Calculated properties

With r2SCAN+U, we obtain for γ-nickel orthosilicate a nearest neighbours (Si–O) of 1.66 Å and a nearest neighbours (Ni–O) of 2.07 Å.